Calculated properties

Q: What does PET-OMAD-S (machine-learned potential) give for the (010) surface of marcasite FeS2 (Pnnm) (10.8 Å film)?
A: The γ$_{surf}$ is 1.41 J/m^2.

Q: What does DFT (PBEsol) give for the Al$_{3}$Ni(111) surface (No. 221) (t$_{film}$ = 11.1 Å) (remark: doubtful: it includes the strain energy of another functional's geometry)?
A: The γ$_{surf}$ is 0.79 J/m^2.

Q: What does PET-OMat-S (machine-learned potential) give for the Ni$_{3}$Zn$_{2}$Sn$_{2}$(001) surface (No. 12) (t$_{film}$ = 9.4 Å)?
A: The γ$_{surf}$ is 1.09 J/m^2.

Q: What does DFT-LDA give for the W$_{5}$Mo(010) surface (No. 65) (t$_{film}$ = 6.8 Å) (remark: doubtful: it includes the strain energy of another functional's geometry)?
A: The γ$_{surf}$ is 3.69 J/m^2.

Task: estimate the DFT-LDA result for the fcc scandium dihydride(110) surface (t$_{film}$ = 10.0 Å) (remark: doubtful: it includes the strain energy of another functional's geometry).
Answer: γ$_{surf}$ 1.54 J/m^2

Q: What does DFT (PBE) give for the ScYN$_{2}$(110) surface (No. 123) (t$_{film}$ = 4.7 Å)?
A: The γ$_{surf}$ is 0.90 J/m^2.

Task: estimate the DFT (PBE) result for the ordered Sc$_{0.5}$In$_{0.5}$N(11-20) surface (No. 166) (t$_{film}$ = 8.1 Å) (remark: doubtful: it includes the strain energy of another functional's geometry).
Answer: γ$_{surf}$ 2.07 J/m^2

Q: What does DFT-LDA give for the BaZnAsF(100) surface (No. 129) (t$_{film}$ = 8.4 Å) (remark: doubtful: it includes the strain energy of another functional's geometry)?
A: The γ$_{surf}$ is 0.71 J/m^2.

Q: What does PET-MAD-S 1.6 (machine-learned potential) give for the tin(100) surface (No. 74) (t$_{film}$ = 8.6 Å)?
A: The γ$_{surf}$ is 0.42 J/m^2.
As measured, Sn (phase not stated) has a mean surface energy of 0.685 J/m² (at high temperature, zero creep).

Task: estimate the DFT (PBE) result for the (110) surface of NiFe (P4/nmm) (3.5 Å film).
Answer: γ$_{surf}$ 2.27 J/m^2

Task: estimate the MACE-MPA-0 (machine-learned potential) result for the monoclinic hafnium oxide(010) surface (t$_{film}$ = 7.8 Å) (remark: doubtful: the cell's symmetry or starting geometry may have kept it from a lower structure).
Answer: γ$_{surf}$ 2.41 J/m^2

Task: estimate the MACE-MPA-0+D3(BJ) (machine-learned potential) result for the ordered Cd$_{0.5}$Zn$_{0.5}$O(11-20) surface (No. 160) (t$_{film}$ = 3.4 Å).
Answer: γ$_{surf}$ 0.80 J/m^2

Q: What does r2SCAN meta-GGA give for the CrB-type calcium monosilicide(001) surface (t$_{film}$ = 3.9 Å) (remark: doubtful: it includes the strain energy of another functional's geometry)?
A: The γ$_{surf}$ is 0.91 J/m^2.

Task: estimate the r2SCAN+SOC result for the thorium dodecaboride(001) surface (No. 225) (t$_{film}$ = 7.6 Å) (remark: doubtful: it includes the strain energy of another functional's geometry).
Answer: γ$_{surf}$ 3.65 J/m^2

Q: What does MACE-MPA-0 (machine-learned potential) give for the (111) surface plane of purple plague (Al$_{2}$Au) (No. 225) (t$_{film}$ = 6.9 Å)?
A: The γ$_{surf}$ is 0.89 J/m^2.

Task: estimate the SevenNet-0 (machine-learned potential) result for the Ti$_{3}$Nb(100) surface (No. 139) (t$_{film}$ = 6.0 Å).
Answer: γ$_{surf}$ 1.81 J/m^2